Computed values

polar Pca2₁ HfO<sub>2</sub> containing Co on 9.38% of cation sites together with compensating O-site vacancies on 4.69% of O sites, stress-free, one Hf<sub>29</sub>Co<sub>3</sub>O<sub>61</sub> SQS, monodomain, 1 = long axis, 3 = polarization direction with fluorite as the nonpolar reference / r2SCAN+rVV10 (remark: not checked against measurements) / piezoelectric modulus d<sub>33</sub>: -2.1 pm/V / piezoelectric modulus d<sub>31</sub>: 1.4 pm/V / piezoelectric modulus d<sub>32</sub>: -2.3 pm/V / piezoelectric modulus d<sub>15</sub>: 2.6 pm/V / piezoelectric modulus d<sub>24</sub>: 13.5 pm/V / piezoelectric strain coefficient d33,f of a laterally clamped film, along c: -2.44 pm/V
wurtzite AlN with Ca on 4.17% of the cation sites and Hf on 4.17% of the cation sites, stress-free, one quasi-random Al44Ca2Hf2N48 cell, single domain / HSE06 hybrid DFT (remark: the same calculation in r2SCAN+rVV10 missed its lab check) / piezoelectric modulus d<sub>33</sub>: 7.6 pm/V / piezoelectric modulus d<sub>31</sub>: -3.0 pm/V / piezoelectric modulus d<sub>15</sub>: -2.9 pm/V / piezoelectric strain coefficient d33,f of a laterally clamped film, along c: 5.39 pm/V
wurtzite AlN with Ca on 8.33% of the cation sites and Ti on 8.33% of the cation sites, stress-free, one quasi-random Al40Ca4Ti4N48 cell, single domain / DFT (PBEsol) (remark: the same calculation in r2SCAN+rVV10 missed its lab check) / piezoelectric modulus d<sub>33</sub>: 9.8 pm/V / piezoelectric modulus d<sub>31</sub>: -3.8 pm/V / piezoelectric modulus d<sub>15</sub>: -3.6 pm/V / piezoelectric strain coefficient d33,f of a laterally clamped film, along c: 6.56 pm/V
HfO<sub>2</sub>:(Ta,N) in the polar Pca2₁ phase, 12.5% cation-site Ta and 6.25% anion-site N, stress-free, one Hf<sub>28</sub>Ta<sub>4</sub>O<sub>60</sub>N<sub>4</sub> SQS, monodomain, 1 = long axis, 3 = polarization direction with fluorite as the nonpolar reference / r2SCAN meta-GGA (remark: not checked against measurements) / piezoelectric modulus d<sub>33</sub>: -0.8 pm/V / piezoelectric modulus d<sub>31</sub>: -4.7 pm/V / piezoelectric modulus d<sub>32</sub>: -1.8 pm/V / piezoelectric modulus d<sub>15</sub>: -4.3 pm/V / piezoelectric modulus d<sub>24</sub>: 7.2 pm/V / piezoelectric strain coefficient d33,f of a laterally clamped film, along c: -2.63 pm/V
AlN (wurtzite), In content 16.7% of all cation sites, adjacent basal planes filled in turn by In, unstrained single-domain Al<sub>40</sub>In<sub>8</sub>N<sub>48</sub> supercell / DFT-LDA (remark: the same calculation in r2SCAN+rVV10 missed its lab check) / piezoelectric modulus d<sub>33</sub>: 5.4 pm/V / piezoelectric modulus d<sub>31</sub>: -2.5 pm/V / piezoelectric modulus d<sub>15</sub>: -4.4 pm/V / piezoelectric strain coefficient d33,f of a laterally clamped film, along c: 3.88 pm/V
wurtzite AlN with 16.7% Be and 16.7% Ti on the cation sublattice, fully relaxed, single Al<sub>32</sub>Be<sub>8</sub>Ti<sub>8</sub>N<sub>48</sub> SQS, single domain / HSE06 hybrid DFT (remark: the same calculation in r2SCAN+rVV10 missed its lab check) / piezoelectric modulus d<sub>33</sub>: 12.7 pm/V / piezoelectric modulus d<sub>31</sub>: -4.1 pm/V / piezoelectric modulus d<sub>15</sub>: -0.7 pm/V / piezoelectric strain coefficient d33,f of a laterally clamped film, along c: 8.81 pm/V
wurtzite AlN with 33.3% Ca and 16.7% Ta on the cation sublattice, fully relaxed, single Al<sub>24</sub>Ca<sub>16</sub>Ta<sub>8</sub>N<sub>48</sub> SQS, single domain / DFT-LDA (remark: the same calculation in r2SCAN+rVV10 missed its lab check; uncertain, as one strain is very soft; functionals disagree widely) / piezoelectric modulus d<sub>33</sub>: 77.4 pm/V
wz-Al<sub>0.75</sub>Sc<sub>0.25</sub>N with Ti and compensating vacancies on 12.5% and 4.17% of the cation lattice sites, respectively, fully relaxed, single Al<sub>28</sub>Sc<sub>12</sub>Ti<sub>6</sub>N<sub>48</sub> SQS, single domain / DFT-LDA (remark: the same calculation in r2SCAN+rVV10 missed its lab check; uncertain, as one strain is very soft; functionals disagree widely) / piezoelectric modulus d<sub>33</sub>: 392.7 pm/V